Simulation summary

CuIn2PSe2 (I-4m2), (100) surface, 6.2 Å film by HSE12 → calculated direct band gap 0.325 eV